Compound  Symmetry  Case  Functional  Remark  Defect formation energy relative to the lowest-energy F site at the Ni-rich limit where a native defect becomes spontaneous [eV]
Ni2Al3  P-3m1  off-center F on Al's site, the 2d Al site  r2SCAN meta-GGA  not checked against measurements; a lower pair with a displaced host atom isn't counted; only metastable, as the same atoms are lower as a pair  2.15